Calculated properties

Q: What does RPBE give for a tantalum-vacancy complex in nickel (Ni) (in the lowest form on its migration path) (remark: this method missed its lab check)?
A: The relaxation volume ΔV_rel is 1.7 Å3.

Q: What does HSE06 give for a boron vacancy paired with silicon on the boron site in c-boron nitride (in its lowest form at each charge) (remark: not checked against measurements)?
A: The relaxation volume for q = -1, E_F at the VBM is 8.1 Å3, the relaxation volume ΔV_rel of the -1 charge state, Fermi energy at the conduction band edge is 7.6 Å3, the lower bound over defect orientations of the formation energy change per unit tensile biaxial strain in the (001) plane, charge -1, Fermi level at VBM is -343 meV/%, the largest (most positive) strain derivative of the formation energy among defect orientations, (001) biaxial tension, charge state -1, Fermi level at the valence band maximum is -271 meV/%, the lowest slope of formation energy vs. tensile strain among defect orientations, uniaxial stress along [110], charge -1, Fermi level at the valence band maximum is -197 meV/% and the max ∂E_form/∂ε for [110] uniaxial stress, tension positive, maximum taken over orientations, charge state q = -1, ε_F = VBM is -77 meV/%.

Task: estimate the HSE06 result for Cd on Ga's site next to Ge on Ga's site in wurtzite GaN (P63mc) (in its lowest form at each charge) (remark: not checked against measurements).
Answer: defect relaxation volume for q = 0 7.0 Å3, rate of change of formation energy with (001) in-plane biaxial tensile strain at charge 0 -140 meV/%, lowest slope of formation energy vs. tensile strain among defect orientations, uniaxial stress along [100], charge 0 -56 meV/% and dE_f/dε for uniaxial stress ∥ [100] (ε > 0 in tension, q = 0, max. over orientations) -43 meV/%

Task: estimate the DD-r2SCAN result for strontium on the hafnium site paired with scandium on the hafnium site in ordered Hf₀.₅Zr₀.₅O₂ (Pc) (an ordered alloy, in its lowest form at each charge) (remark: not checked against measurements).
Answer: relaxation volume for q = -1, E_F at the VBM 13.7 Å3, relaxation volume ΔV_rel of the -1 charge state, Fermi energy at the conduction band edge 11.6 Å3, ∂E^f/∂ε_biax, (001) plane, tensile ε > 0, q = -1, E_F = VBM -186 meV/% and dE^f/dε under [100] uniaxial tension, charge state -1, E_F = E_V -68 meV/%

Q: What does r2SCAN give for calcium on the aluminum site paired with boron on the aluminum site in aluminum nitride (AlN) (in its lowest form at each charge) (remark: not checked against measurements)?
A: The defect relaxation volume for q = 0 is 8.2 Å3, the rate of change of formation energy with (001) in-plane biaxial tensile strain at charge 0 is -232 meV/%, the lowest slope of formation energy vs. tensile strain among defect orientations, uniaxial stress along [100], charge 0 is -124 meV/% and the dE_f/dε for uniaxial stress ∥ [100] (ε > 0 in tension, q = 0, max. over orientations) is 1 meV/%.

Q: What does r2SCAN give for a hydrogen interstitial defect paired with calcium on the yttrium site in cubic yttria (in its lowest form at each charge) (remark: not checked against measurements)?
A: The defect relaxation volume for q = 0 is 4.0 Å3, the lower bound over defect orientations of the formation energy change per unit tensile biaxial strain in the (001) plane, defect charge 0 is -58 meV/%, the largest (most positive or least negative) strain derivative of the formation energy among defect orientations, (001) biaxial tension, q = 0 is -9 meV/%, the lowest slope of formation energy vs. tensile strain among defect orientations, uniaxial stress along [110], charge 0 is -37 meV/% and the dE_f/dε for uniaxial stress ∥ [110] (ε > 0 in tension, q = 0, max. over orientations) is 0 meV/%.

Q: What does r2SCAN give for the rearranged defect that started as C on the Nb site in triniobium aluminide (Nb₃Al) (Pm3̄n) (remark: the lattice has imaginary phonons in one or more functionals; a host atom left its site as it relaxed; may depend on the cell's size)?
A: The relaxation volume in a 216-site supercell is -6.1 Å3, the shortest defect–Al distance is 2.02 Å, the displacement of the C defect atom from its original site is 1.27 Å and the Q_Bader(C), defect atom is -2.08 e.

Q: What does r2SCAN give for an iron interstitial defect paired with a substitutional gallium dopant in silicon (Si) (in its lowest form at each charge)?
A: The defect relaxation volume for q = 0 is 5.6 Å3, the rate of change of formation energy with (001) in-plane biaxial tensile strain at charge 0 is -43 meV/%, the lowest slope of formation energy vs. tensile strain among defect orientations, uniaxial stress along [110], charge 0 is -25 meV/% and the dE_f/dε for uniaxial stress ∥ [110] (ε > 0 in tension, q = 0, max. over orientations) is -16 meV/%.

Task: estimate the r2SCAN result for an antimony interstitial defect in magnesium oxide (MgO) (in the lowest form on its migration path) (remark: not checked against measurements).
Answer: relaxation volume for q = -1, E_F at the VBM 53.1 Å3 and relaxation volume ΔV_rel of the -1 charge state, Fermi energy at the conduction band edge 43.3 Å3

Task: estimate the r2SCAN result for interstitial O in ZnTe (F-43m) (in the lowest form on its migration path) (remark: not checked against measurements).
Answer: relaxation volume for q = -2, E_F at the VBM 10.2 Å3 and relaxation volume ΔV_rel of the -2 charge state, Fermi energy at the conduction band edge -22.1 Å3

Q: What does PBEsol give for interstitial La in anatase TiO2 (I41/amd) (in the lowest form on its migration path) (remark: a rival form or path lies close; not checked against measurements)?
A: The relaxation volume for q = +3, E_F at the VBM is 38.8 Å3 and the relaxation volume ΔV_rel of the +3 charge state, Fermi energy at the conduction band edge is 35.2 Å3.

Task: estimate the DD-r2SCAN result for fluorine on the oxygen site paired with fluorine on the oxygen site in C-type scandia (in its lowest form at each charge) (remark: not checked against measurements).
Answer: defect relaxation volume for q = 0 4.9 Å3, lower bound over defect orientations of the formation energy change per unit tensile biaxial strain in the (001) plane, defect charge 0 -87 meV/%, largest (most positive or least negative) strain derivative of the formation energy among defect orientations, (001) biaxial tension, q = 0 -23 meV/%, lowest slope of formation energy vs. tensile strain among defect orientations, uniaxial stress along [110], charge 0 -58 meV/% and dE_f/dε for uniaxial stress ∥ [110] (ε > 0 in tension, q = 0, max. over orientations) -8 meV/%

Task: estimate the DD-r2SCAN result for oxygen on the phosphorus site paired with magnesium on the indium site in indium phosphide (InP) (in its lowest form at each charge).
Answer: defect relaxation volume for q = 0 -26.5 Å3, rate of change of formation energy with (001) in-plane biaxial tensile strain at charge 0 107 meV/%, lowest slope of formation energy vs. tensile strain among defect orientations, uniaxial stress along [110], charge 0 52 meV/% and dE_f/dε for uniaxial stress ∥ [110] (ε > 0 in tension, q = 0, max. over orientations) 54 meV/%

Q: What does HSE06 give for Al on Si's site next to Al on Si's site in α-quartz SiO2 (P3221) (in its lowest form at each charge) (remark: not checked against measurements)?
A: The relaxation volume for q = +1, E_F at the VBM is 22.3 Å3 and the relaxation volume ΔV_rel of the +1 charge state, Fermi energy at the conduction band edge is 39.1 Å3.

Q: What does r2SCAN give for a nitrogen interstitial defect in Ni₂Al₃ (P3̄m1) (another low site, N next to 4 Al, host Ni displaced off the lattice sites, 1.32 Å from the nearest ideal Ni site) (remark: rough, from a coarse k-mesh)?
A: The relaxation volume ΔV_rel is 3.0 Å3.

Task: estimate the r2SCAN result for Mg on Si's site next to Si on C's site in 4H-SiC (P63mc) (in its lowest form at each charge) (remark: not checked against measurements).
Answer: defect relaxation volume for q = 0 18.3 Å3, rate of change of formation energy with (001) in-plane biaxial tensile strain at charge 0 -722 meV/% and strain derivative of the defect formation energy under uniaxial tension along [100], charge state 0 -289 meV/%